Ru (0001), bare, dicarbonyl(methylcyclopentadienyl)(nitrosyl)molybdenum adsorbed, cell footprint 1.01 nm² | rev-vdW-DF2//r2SCAN+rVV10 (remark: this method missed its lab check on desorption) | molecular adsorption energy, E(surface + molecule) − E(surface) − E(molecule): -4.29 eV